Q: What does r2SCAN+rVV10 give for Rb₃Bi₂NpS₆ in C2/m, monoclinic?
A: The net magnetic moment is 0.00 μB per atom.

Task: estimate the r2SCAN meta-GGA result for KCuCdF₆ in Imma, orthorhombic.
Answer: net magnetic moment 0.00 μB per atom

Task: estimate the r2SCAN meta-GGA result for Ti₃Rh₄Si in Pmma, orthorhombic.
Answer: net magnetic moment 0.00 μB per atom

Q: What does r2SCAN+U+rVV10 give for Fe₂I₅Br in P1, triclinic?
A: The net magnetic moment is 0.00 μB per atom.